We ran r2SCAN with HSE06 band edges on zinc-site aluminum in Ca1 O4 Zn3 (No. 8) (site 2a at 0.5 0 0.49) and found that its donor level (+/0) above E<sub>v</sub> is 2.98 eV and its donor level (+/0) below E<sub>c</sub> is 0.04 eV.

When a (011) slab of F1 La5 N4 (No. 71) (top layer half a layer of F, then La) is calculated with r2SCAN, the outward relaxation of surface F atoms relative to the slab center is -0.20 Å.

We ran r2SCAN+rVV10 on a (101) slab of Ag1 Te4 Y5 (No. 87) (top layer half a layer of Y, then Te and Y) and found that its mean in-plane tensile surface stress is 0.4 N/m.

When a (10-11) slab of Ag1 La3 S7 Si1 (No. 173) (top layer S, then half a layer of S, Ag, La (out of LaS) and La<sub>2</sub>S<sub>2</sub>, from the bulk band edges) is calculated with HSE06, the ionization potential is 6.2 eV.